First-principles data

SnAl₅La₃O₁₄ (space group P321) was studied in r2SCANh, where its computed E_g equals 5.64 eV.
PtSnHfSe₆ (space group R3) was studied in HISS, where its computed E_g equals 1.62 eV.
Within HSE06, CuRu₃Ta₂Ti₂ (space group R3m) is found to have a computed E_g of 0.00 eV.
Within SOGGA, Zn₃Ni₂CoIr₃Y₆ (space group Imm2) is found to have a computed E_g of 0.00 eV.
Within HSE06, the Pb₂NaRbAs₂(112̄0) surface (space group P3m1) (6.4 Å film) is found to have a computed E_g of 0.72 eV.
Within EV93, the SbAlTe₃(010) surface (space group P2₁/m) (8.1 Å film) is found to have a computed E_g of 1.35 eV.
Within HISS, the Zn₂CdPbSe₄(100) surface (space group I4̄) (12.2 Å film) (remark: doubtful: the cells may differ in a second way, such as a distortion that only some of them made, so their differences needn't come from the stated change) is found to have a computed E_g of 1.81 eV.
Within HSEsol, the (100) surface of GeO2 (space group Pna21) (5.2 Å film) is found to have a computed E_g of 5.49 eV. Experiment gives bulk GeO2 (rutile, P42/mnm) a band gap of 4.68 eV.